DFT results

MACE-MPA-0 (machine-learned potential) gives Sn3ZnMg2O6 in Fmm2 a v_t (polycrystal) of 2.303 km s⁻¹ and a Debye temperature derived from elastic moduli of 299.4 K.